Calculated properties

vdW-DF-cx run on hexagonal La3IrNi2Zn3 intermetallic (P-62m), (10-10)-oriented surface, slab thickness = 18.5 Å (remark: doubtful: it includes the strain energy of another functional's geometry) finished: surface energy = 1.60 J/m²
GGA-PBEsol run on Fe3Pt2 intermetallic, (001) thin film, around 9 Å thick, {100} surface in the parent cubic setting finished: density of states within about 0.2 eV of the Fermi level = 0.949 states/eV per atom, spin polarisation near the Fermi level = -59.86 %, largest spin moment on one atom = 2.925 μB
r²SCAN run on magnesium metagermanate ilmenite, substitutional Te impurity at the Mg site, sublattice concentration 1/8 finished: substitution energy = 9.54 eV
r2SCAN+SOC run on monoclinic Pt5Ag6 intermetallic (Cm), substitutional Au impurity at the Pt site (next to 8 Ag and 4 Pt), sublattice concentration 1/15 finished: density of states within about 0.4 eV of the Fermi level = 0.489 states/eV per atom
PBEsol+DMFT run on trigonal Li2Mn2TiSe6 (lithium manganese titanium selenide) (P-31m) finished: largest lasting moment of a d shell in the paramagnet = 3.814 μB, largest instantaneous moment of a d shell = 3.952 μB
optB88-vdW run on tetragonal CaSn2S3 (calcium tin sulfide) (I4/mmm), (1 1 0)-oriented surface, slab thickness = 5.7 Å finished: electron affinity = 2.70 eV
LDA run on orthorhombic NiPd3Cu2Sn2 intermetallic (Pmmm) (remark: doubtful: it includes the strain energy of another functional's geometry) finished: energy of mixing from Pd2CuSn and Ni2CuSn in the Pmmm structure = 10.47 meV/atom
SevenNet-0 (machine-learned potential) run on Mo3B4 (Immm) finished: formation energy = -0.54 eV per atom
PBEsol+SOC run on rock-salt uranium monoantimonide, (1 1 0)-oriented surface, slab thickness = 8.6 Å finished: net magnetic moment = 1.15 μB per atom
r²SCAN run on monoclinic Ag3Pt2Cu3 intermetallic (C2/m) finished: density of states within about 0.4 eV of the Fermi level = 0.328 states/eV per atom, energy of mixing from Pt5Cu3 and Ag5Cu3 in the R-3m structure = 11.97 meV/atom
r2SCAN+D3(BJ)-ATM+SOC run on trigonal PtCu2 intermetallic (P-3m1), (10-10)-oriented surface, slab thickness = 4.6 Å finished: surface energy = 2.09 J/m²
HSE run on cubic platinum(IV) sulfide (Fd-3m), (0 0 1)-oriented surface, slab thickness = 5.0 Å (remark: doubtful: it includes the strain energy of another functional's geometry) finished: surface energy = 0.89 J/m²
GGA-PBEsol run on ScVP2O8 (C2/m) finished: net magnetic moment = 0.17 μB per atom
GGA-PBEsol run on tetragonal HfPtPd2 intermetallic (I4/mmm), (1 0 0)-oriented surface, slab thickness = 7.9 Å finished: density of states within about 0.2 eV of the Fermi level = 0.325 states/eV per atom
rVV10 run on trigonal TiSn3S8 (titanium tin sulfide) (P3m1), substitutional P impurity at the S site (site 6 of 8), sublattice concentration 1/24 (remark: doubtful: the moment doesn't fit the electron count, so bands are partly filled on this k-mesh) finished: net spin moment of the cell = 0.749 μB, largest spin moment on one atom = 0.203 μB
mBEEF run on monoclinic La4Pd2Ag5 intermetallic (P2/m), (1 0 0)-oriented surface, slab thickness = 14.8 Å finished: work function = 3.49 eV